DFT (PBE) gives Ta₂O₅ (Pmmn) an energy relative to the Pmm2 structure of -44.01 meV/atom. DFT (PBE) predicts that MgZnO₂ (R3̄m) (remark: doubtful: it includes the strain energy of another functional's geometry) has an energy relative to the Pmm2 structure of 1.99 meV/atom. SevenNet-l3i5 (machine-learned potential) gives BaSrZr₂O₆ (Cmmm) an energy relative to the Pmm2 structure of -3.14 meV/atom. rev-vdW-DF2 gives 3C-SiC (F4̄3m) an energy relative to the Pmm2 structure of -1062 meV/atom. DFT (PBE) gives Pb₂ZrTiO₆ (R3m) an energy relative to the Pmm2 structure of 5.02 meV/atom. DFT-LDA gives MoRe₃ (P6̄m2) (remark: doubtful: it includes the strain energy of another functional's geometry) an energy relative to the Pmm2 structure of -5.56 meV/atom. MACE-MPA-0+D3(BJ) (machine-learned potential) gives Ba₂ZrTiO₆ (Pmm2) (Pm starting geometry) an energy relative to the Pmm2 structure of 0.00 meV/atom.